ruthenium (P63/mmc, hexagonal), in shear on (10-11) along [-12-10], other stresses relaxed; GGA-PBEsol (remark: not checked against measurements; in r2SCAN an instability sets in before the peak); shear strain (engineering) at peak stress 18.8 %
Pd (Fm-3m), in shear on (111) along [-1-12], other stresses relaxed; r²SCAN (remark: not checked against measurements; a lower, probably false magnetic state was set aside; in r2SCAN an instability sets in before the peak); shear strain (engineering) at peak stress 26.2 %
nickel trialuminide (Pnma, orthorhombic), cementite-type structure, axes c < a < b, in shear on (110) along [001], other stresses relaxed; GGA-PBEsol (remark: not checked against measurements); shear strain (engineering) at peak stress 14 %
ZrAl3 (I4/mmm), D023 structure, in shear on (010) along [100], other stresses relaxed; GGA-PBEsol (remark: not checked against measurements); shear strain (engineering) at peak stress 24.5 %
potassium tantalate (Pm-3m, cubic), cubic perovskite structure, in shear on (001) along [110], other stresses relaxed; r²SCAN (remark: not checked against measurements; in r2SCAN an instability sets in before the peak); shear strain (engineering) at peak stress 42 %
rhodium silicide (P213, cubic), B20 structure, in shear on (001) along [010], other stresses relaxed; r²SCAN (remark: not checked against measurements); shear strain (engineering) at peak stress 15.7 %
CdTe (F-43m), in shear on (001) along [100], other stresses relaxed; GGA-PBEsol (remark: not checked against measurements); shear strain (engineering) at peak stress 26.2 %
Y2O3 (Ia-3), bixbyite-type structure, in shear on (011) along [100], other stresses relaxed; RPBE (remark: not checked against measurements; earlier instabilities weren't tested); shear strain (engineering) at peak stress 22 %